DFT results

strontium indium nitride (Sr₆In₂N) (Fm3̄m) by r2SCAN meta-GGA → heat of formation -0.53 eV/atom
La₂Ag₃AuZn₄ intermetallic (P4̄m2) by r2SCAN meta-GGA → heat of formation -0.33 eV/atom
rubidium lutetium zinc sulfide (RbLuZnS₃) (Cmcm) by r2SCAN+rVV10 → heat of formation -1.74 eV/atom
Zr₂Mn₂Si₂C (C2/m) by r2SCAN meta-GGA → heat of formation -0.66 eV/atom